DFT results

4H-SiC (P63mc, hexagonal), complex of Cl on the C site and Mg on the Si site, 4H polytype, charge 0, spin 1/2, on the hexagonal site of C and the quasi-cubic site of Si, about C1 symmetry, nucleus: C with 4 Si at 1.83 to 1.90 Å, 1.83 Å from the atom with the most spin, the lower in isotropic coupling's size of 2 such by DD-PBE0 on HSE06 geometries → isotropic ¹³C hyperfine coupling a 24.2 MHz, axial ¹³C hyperfine coupling b (A∥ = a + 2b) 2.09 MHz, net spin on the atom (in its Voronoi cell) 0.029 electrons
C (Fd-3m), Be on C's site next to O on C's site, charge -1, spin 1/2, about Cs symmetry, nucleus: C with 4 C at 1.53 to 1.55 Å, 2.33 Å from the atom with the most spin by r2SCAN on HSE06 geometries (remark: in a test radical the isotropic part was over 25% off the all-electron value) → isotropic ¹³C hyperfine coupling a 39.2 MHz, axial ¹³C hyperfine coupling b (A∥ = a + 2b) 3.91 MHz